Computed values

Calculations on interstitial Y in diamond cubic Si (Fd-3m) (charge 0, spin 3/2, about Td symmetry, nucleus: Si with 4 Si at 2.33 to 2.50 Å and 1 Y at 2.84 Å, 2.84 Å from the atom with the most spin, mean of 6 alike) with PBEsol on HSE06 geometries (remark: the ground state is unsure; probably depends on the cell's size) yield a net spin on the atom (in its Voronoi cell) of 0.110 electrons. With PBEsol on HSE06 geometries, we obtain for W in an interstitial position (Wᵢ) in 4H-carborundum (No. 186) (4H polytype, charge +3, spin 1/2, about Cs symmetry, nucleus: Si with 4 C at 1.83 to 1.99 Å and 1 W at 2.50 Å, 2.5 Å from the atom with the most spin, mean of 2 alike) a net spin on the atom (in its Voronoi cell) of 0.030 electrons.